Crystal & System & Theory & Remark & Core-level Hf 4f7/2 binding-energy shift (relative to the substrate's own line) [eV] \\
\hline
fluorinated m-HfO$_{2}$($\bar{1}$11) slab with 18.3 F atoms per nm² of surface & surface Hf atom (bonded to 3 O and 4 F, and to Cl of the adsorbate; 2.0 Å below the adsorbate-free surface's top heavy atom) beside intact adsorbed ZrCl4, adsorbed at a surface density of 0.76 × 10¹⁴ per cm² & PBEsol ΔSCF on r2SCAN+rVV10 geometries & its lab check passed, but had no case like this; the surface is metastable, as it has a lower form; partly dissociated, with a bond stretched by over 18%; less sure, as electrons probably drifted into a level that the hole pulls down; less sure for a transition metal in a compound & 0.93 \\